Calculated properties

We ran rev-vdW-DF2 on SiHCl adsorbed on Rh(211) (remark: some starts fell apart, so it may be short-lived) and found that its shortest bond from adsorbate Si to surface Rh is 2.29 Å, its shortest bond from adsorbate H to surface Rh is 1.71 Å, its Si-H bond length within the adsorbate is 1.76 Å and its Si-Cl bond length within the adsorbate is 2.07 Å.